DFT results

formula	symmetry	case	functional	remark	substitution energy [eV]
Mg2YCu2Ge2	R-3m	In substituting for Ge, 1 in 8	HSE	doubtful: it includes the strain energy of another functional's geometry	0.9
NbVO5	Pnma	Mn substituting for V, 1 in 4	BEEF-vdW	doubtful: it includes the strain energy of another functional's geometry	3.9
V2Ta Laves phase	#227	Ta-site In, site fraction 1/8	HSE	-	0.8
hexagonal Ga4Zr5	#193	Ga-site Pb (8-fold site), site fraction 1/16	LDA	doubtful: it includes the strain energy of another functional's geometry	1.5
monoclinic SnPbSSe	#11	Se-site Te, site fraction 1/8	MACE-MPA-0 (machine-learned potential)	-	0.4
trigonal Ga2LaSi2	#164	Si-site As, site fraction 1/18	LDA	doubtful: it includes the strain energy of another functional's geometry	-0.7
Lu2C3N6	R32	Ge substituting for N, 1 in 18	MACE-MPA-0 (machine-learned potential)	-	3.5
rhombohedral Mg2TeCl2	#166	Te-site Sb, site fraction 1/7	HSE06+D3(BJ)	doubtful: it includes the strain energy of another functional's geometry	2.0